First-principles data

Calculations on methanol on the bare TaC(100) surface (coverage 0.78 per nm², intact) with rev-vdW-DF2 yield a shortest O(adsorbate)-Ta(surface) bond length of 2.32 Å.